## the reaction Sc(Me-amd)* + H* → Sc* + HMe-amd* on Sc/Si-terminated ScSi(010) (axes c < a < b), HMe-amd: N,N'-dimethylacetamidine, Me-amd: N,N'-dimethylacetamidinate
rev-vdW-DF2 results
remark: the program warned about an electronic state
r(Sc···N) of the scissile bond in the transition structure: 3.95 Å
length of the forming N-H bond in the transition state: 1.42 Å
magnitude of the imaginary frequency at the transition state in the rigid-slab approximation: 1118 cm^-1
transition-state net Bader charge of the adsorbate: -0.54 e
zero-point vibrational energy correction to the forward reaction barrier: 0.02 eV